## amorphous SiO2 with 4.1 F per nm², full inhibitor layer of (dimethylamino)trimethylsilane (bound by SiMe3(NMe2) → SiC3H9* + C2H6N*, opening a bond of the surface), 1.45 nm² cell, 0.7 molecules per nm²
r2SCAN+rVV10 results
remark: one edge is a state of the slab's back; one more molecule would fit; one patch of a glass that a learned potential made; sensitive to the site; the slab has a lower form; this layer may not form
vacuum-aligned highest occupied level of the slab: -5.85 eV
vacuum-referenced conduction band minimum (CBM) of the slab: -1.73 eV